We ran r2SCAN on the (121) surface of Pt3P2 (Pccn) and found that its surface formation energy is 1.18 J m⁻².
We ran r²SCAN+rVV10 on a SnTiPt2(110) slab (Fm-3m, No. 225) (remark: perhaps lowered by a distortion) and found that its surface formation energy is 1.29 J m⁻².
When a Ga7Ni3(110) slab (Im-3m, No. 229) (spin-restricted) is calculated with r²SCAN+rVV10, the surface formation energy is 1.53 J m⁻².
We ran r2SCAN on a Ti2Mg3O5(01-18) slab (R-3m, No. 166) (remark: may be polar) and found that its surface formation energy is 1.61 J m⁻².
When a ScSeS(013) slab (Immm, No. 71) is calculated with PBE (remark: perhaps lowered by a distortion), the surface formation energy is 0.35 J m⁻².
When an Ir2LaB2(111) slab (Fddd, No. 70) is calculated with PBE, the surface formation energy is 1.34 J m⁻².
When a Ru4ThBaB4(110) slab (F222, No. 22) is calculated with r2SCAN, the surface formation energy is 1.51 J m⁻².
When a Zr2InCsO6(0001) slab (P-31m, No. 162) (same facet, different termination) is calculated with r²SCAN+rVV10 (remark: may be polar), the surface formation energy is 0.79 J m⁻².